First-principles data

We ran PET-OMat-S (machine-learned potential) on Hf2FeIn in P4/mmm and found that its shear modulus (Hill average) is 34.64 GPa, its Young's modulus (Hill average) is 94.30 GPa, its elastic constant C11 is 167.5 GPa, its elastic constant C12 is 65.79 GPa, its elastic constant C13 is 101.0 GPa and its elastic constant C33 is 148.8 GPa. When In2GaAlP4 in P3m1 is calculated with r2SCAN+D3(BJ), the shear modulus (Hill average) is 41.88 GPa, the Young's modulus (Hill average) is 107.3 GPa, the elastic constant C11 is 141.2 GPa, the elastic constant C12 is 57.10 GPa and the elastic constant C13 is 41.37 GPa. When SrSi4O9 in C2 is calculated with PBEsol, the shear modulus (Hill average) is 76.68 GPa, the Young's modulus (Hill average) is 196.4 GPa, the Poisson's ratio (Hill average) is 0.280, the longitudinal speed of sound in a polycrystal is 8.206 km/s and the transverse speed of sound in a polycrystal is 4.533 km/s. We ran PBEsol on Zr3Ni3Ge2Si in P-62m and found that its shear modulus (Hill average) is 82.25 GPa, its Young's modulus (Hill average) is 212.2 GPa, its elastic constant C11 is 245.4 GPa, its elastic constant C12 is 123.3 GPa, its elastic constant C13 is 128.2 GPa and its elastic constant C33 is 270.3 GPa. When Ba2Pd6GaAs in R-3m is calculated with HSE06, the shear modulus (Hill average) is 22.13 GPa, the Young's modulus (Hill average) is 60.86 GPa, the elastic constant C11 is 126.9 GPa, the elastic constant C12 is 61.96 GPa, the elastic constant C13 is 63.86 GPa and the elastic constant C33 is 100.3 GPa. We ran PBEsol on TaTi4W5 in P4/mmm (remark: doubtful) and found that its shear modulus (Hill average) is 50.40 GPa, its Young's modulus (Hill average) is 140.2 GPa, its Poisson's ratio (Hill average) is 0.391, its longitudinal speed of sound in a polycrystal is 4.537 km/s, its transverse speed of sound in a polycrystal is 1.922 km/s and its elastic Debye temperature is 258.2 K. We ran MACE-MPA-0 (machine-learned potential) on DyHgPb in F-43m and found that its shear modulus (Hill average) is 6.88 GPa, its Young's modulus (Hill average) is 19.60 GPa, its elastic constant C11 is 50.27 GPa, its elastic constant C12 is 39.86 GPa, its elastic constant C44 is 8.29 GPa and its Poisson's ratio (Hill average) is 0.425. We ran MACE-MPA-0 (machine-learned potential) on Ba3Zn2Pb2Si2 in Cm and found that its shear modulus (Hill average) is 19.25 GPa, its Young's modulus (Hill average) is 48.93 GPa, its Poisson's ratio (Hill average) is 0.271, its longitudinal speed of sound in a polycrystal is 3.196 km/s, its transverse speed of sound in a polycrystal is 1.790 km/s and its elastic Debye temperature is 188.6 K. We ran MACE-MPA-0 (machine-learned potential) on UGe3 in Pm-3m and found that its shear modulus (Hill average) is 45.59 GPa, its Young's modulus (Hill average) is 121.3 GPa, its elastic constant C11 is 166.1 GPa, its elastic constant C12 is 95.96 GPa, its elastic constant C44 is 54.33 GPa and its Poisson's ratio (Hill average) is 0.331. When Fe3Pt in Immm is calculated with EAM (force field), the shear modulus (Hill average) is 92.98 GPa, the Young's modulus (Hill average) is 247.8 GPa, the Poisson's ratio (Hill average) is 0.333, the longitudinal speed of sound in a polycrystal is 5.333 km/s, the transverse speed of sound in a polycrystal is 2.672 km/s and the elastic Debye temperature is 394.6 K. When Mn2SnSe4 in I-42m is calculated with PET-OMat-S (machine-learned potential) (remark: doubtful: it relaxed to a cell whose proportions differ from the given one's by over 8%), the shear modulus (Hill average) is 11.31 GPa, the Young's modulus (Hill average) is 29.34 GPa, the Poisson's ratio (Hill average) is 0.297, the longitudinal speed of sound in a polycrystal is 2.945 km/s, the transverse speed of sound in a polycrystal is 1.582 km/s and the elastic Debye temperature is 172.0 K. We ran PBEsol on CdCr2SnO6 in R3 and found that its shear modulus (Hill average) is 79.72 GPa, its Young's modulus (Hill average) is 209.1 GPa, its elastic constant C11 is 327.4 GPa, its elastic constant C12 is 163.9 GPa, its elastic constant C13 is 128.4 GPa and its elastic constant C33 is 217.8 GPa. We ran PBEsol on HgCd3S3Te in R3m and found that its shear modulus (Hill average) is 15.05 GPa, its Young's modulus (Hill average) is 41.32 GPa, its elastic constant C11 is 79.44 GPa, its elastic constant C12 is 43.75 GPa, its elastic constant C13 is 39.04 GPa and its elastic constant C33 is 86.67 GPa. We ran SevenNet-0 (machine-learned potential) on Mn2CoPd9 in I4/mmm (I4/mmm order with 67% unlike pairs) and found that its shear modulus (Hill average) is 40.44 GPa, its Young's modulus (Hill average) is 108.9 GPa, its highest zone-centre vibration of the computed cell is 199.8 cm⁻¹, its energy relative to the P4/mmm order is -5.974 meV/atom, its Poisson's ratio (Hill average) is 0.346 and its longitudinal speed of sound in a polycrystal is 4.074 km/s. We ran PBEsol on Rb2PbHfSe4 in P2/m (on the lattice of K2PbHfSe4) and found that its shear modulus (Hill average) is 25.91 GPa, its Young's modulus (Hill average) is 65.94 GPa, its Poisson's ratio (Hill average) is 0.272, its longitudinal speed of sound in a polycrystal is 3.582 km/s and its transverse speed of sound in a polycrystal is 2.004 km/s. When Ca3Ag3As2Sb in P-62m is calculated with r2SCAN, the shear modulus (Hill average) is 38.04 GPa, the Young's modulus (Hill average) is 95.15 GPa, the elastic constant C11 is 107.8 GPa, the elastic constant C12 is 33.50 GPa, the elastic constant C13 is 42.92 GPa and the elastic constant C33 is 119.9 GPa.